Formula & Space group & Case & Method & Remark & Result & experimental value \\
\hline
ordered Cd0.5Hg0.5S0.5Se0.5 & R3m & (11-20) surface plane, t_film = 8.4 Å & DFT-LDA & - & conduction band minimum below the vacuum level 4.81 eV & - \\
B2CTe & R3m & nanosheet, 3L & rVV10 & - & electronic density of states near the Fermi level (within about 0.2 eV) 0.240 states/eV per atom & - \\
rock-salt SrSe & - & (110) surface plane, t_film = 6.6 Å & r²SCAN & - & ionisation energy 3.90 eV & - \\
B2NP & R3m & (11-20) surface, 7.2 Å film & optB88-vdW & - & ionisation energy 5.26 eV & - \\
rock-salt KCl & Fm-3m & (001) surface, 9.4 Å film & GGA-PBEsol & - & surface energy γ 0.13 J/m^2 & surface energy 0.11 J/m² ((001) face, extrapolated to 0 K, cleavage or contact angle) \\
cubic TiH2 & - & (110) surface plane, t_film = 13.9 Å & GGA-PBEsol & - & electronic density of states near the Fermi level (within about 0.2 eV) 0.542 states/eV per atom & - \\
Al2InGa3Sb6 & Cm & neutral antisite antimony on the gallium sublattice (Sb_Ga) (site 2 of 2), relative to the pure elements, supercell of 36 atoms & GGA-PBEsol & - & E_f 1.58 eV & - \\
MnAu2 & I4/mmm & (001) surface plane, t_film = 8.6 Å & GGA-PBEsol & - & surface energy γ 1.62 J/m^2 & - \\
FeTeS & Pmn21 & (100) surface plane, t_film = 9.0 Å & revTPSS & doubtful & conduction band minimum below the vacuum level 4.78 eV & - \\
TiMoS4 & Cm & - & DFT-LDA & - & atomic volume 16.9 A^3/atom & - \\
NbC & - & (0001)-oriented slab, ~9 Å thick, outermost Nb replaced by In & GGA-PBE & - & electronic density of states near the Fermi level (within about 0.2 eV) 0.186 states/eV per atom & - \\
PdNiInSb & Pmn21 & (100) surface plane, t_film = 7.3 Å & r²SCAN & - & WF 4.53 eV & - \\
InBP2 & P3m1 & - & optB86b-vdW & - & electronic density of states near the Fermi level (within about 0.2 eV) 0.089 states/eV per atom & - \\
ordered Ga0.5Al0.5Sb & P3m1 & - & B3LYP & - & calculated widest band gap in the vicinity of the Fermi level 1.391 eV; calculated E_gap (HOMO-LUMO) 1.391 eV & - \\
GeSiCSn & R3m & neutral vacancy on the silicon sublattice (V_Si), relative to the pure elements, supercell of 28 atoms & PET-OMat-S (machine-learned potential) & - & E_f 2.40 eV & - \\
WTiNbVO8 & Pm & - & GGA-PBEsol & - & mean separation ⟨d⟩ between vanadium and its 6 closest neighbors 1.962 Å; mean separation ⟨d⟩ between niobium and its 6 closest neighbors 2.033 Å & - \\
Ni2Cu3Ag & Amm2 & - & GGA-PBE & doubtful: it includes the strain energy of another functional's geometry & formation energy per atom 0.11 eV/atom & - \\
Li2NbBiO6 & R-3 & - & vdW-DF-cx & doubtful: it includes the strain energy of another functional's geometry & formation energy per atom -1.96 eV/atom & - \\
CoCu2 & P-3m1 & - & MEAM (force field) & - & arithmetic mean of the Voigt and Reuss shear moduli 59.13 GPa; Young's modulus (Voigt–Reuss–Hill average) 159.3 GPa; C11 274.5 GPa; C12 130.8 GPa; C13 121.9 GPa; C33 267.4 GPa & - \\
MnZnS2 & P3m1 & (11-20) surface plane, t_film = 5.8 Å & DFT-LDA & not the ground state & net spin moment 1.25 μB/atom & - \\
ordered In0.4Ga0.4Al0.2P & Imm2 & - & GGA-PBEsol & - & harmonic mean of the directional hole effective masses 0.207 mₑ & - \\
SnAl2 & P6222 & - & GGA-PBEsol & - & atomic volume 20.2 A^3/atom & - \\
AlIn3P4 & P-43m & neutral Al-on-P antisite, 32-atom cell & GGA-PBEsol & doubtful: the moment doesn't fit the electron count, so bands are partly filled on this k-mesh & cell spin magnetic moment 0.879 Bohr magnetons; largest atomic spin magnetic moment 0.060 Bohr magnetons & - \\
YSc3InN5 & I4mm & (110) surface plane, t_film = 9.2 Å & GGA-PBEsol & - & ionisation energy 3.57 eV & - \\
C & Fd-3m & (110) surface, 16.4 Å film, hydrogen-capped & GGA-PBE & - & calculated band gap Eg 1.99 eV & bulk C (diamond, Fd-3m): band gap 5.5 eV (298 K) \\
ordered Hf0.5Zr0.5Se2 & C2/m & nanosheet, 1-layer slab & PBE+D3(BJ) & - & harmonic mean of the directional hole effective masses 0.172 mₑ & - \\
Na2CdPb & F-43m & gallium on the cadmium site (Ga_Cd), substitution level 1/8 & SevenNet-l3i5 (machine-learned potential) & - & substitution energy 0.19 eV & - \\
Sr2CoMnO5 & P4/mmm & - & LDA+U & - & calculated band gap Eg 0.00 eV & - \\
NiCu2Al3 & P2/m & neutral vacancy on the nickel sublattice (V_Ni), 24-site supercell & GGA-PBE & - & electronic density of states near the Fermi level (within about 0.4 eV) 0.220 states/eV per atom & - \\
smithsonite (ZnCO3) & R-3c & neutral vacancy on the zinc sublattice (V_Zn), 40-site supercell & DFT-LDA & doubtful: the moment doesn't fit the electron count, so bands are partly filled on this k-mesh & cell spin magnetic moment 1.809 Bohr magnetons; largest atomic spin magnetic moment 0.122 Bohr magnetons & - \\
rutile IrO2 & - & - & GGA-PBEsol & - & electronic density of states near the Fermi level (within about 0.4 eV) 0.463 states/eV per atom & - \\
MoP & P-6m2 & (11-20) surface plane, t_film = 6.4 Å & r2SCAN+rVV10 & - & electronic density of states near the Fermi level (within about 0.2 eV) 0.691 states/eV per atom & - \\